{"compound": "ScMoO₄F", "space_group": "No. 12", "system": "(110) surface, 10.5 Å thick", "method": "DFT (LDA)", "remark": "doubtful: it includes the strain energy of another functional's geometry", "surface formation energy [J/m2]": 0.61}
{"compound": "CdZn₂STe₂", "space_group": "No. 156", "method": "mBEEF", "remark": "doubtful: it includes the strain energy of another functional's geometry", "formation energy per atom [eV per atom]": -0.61}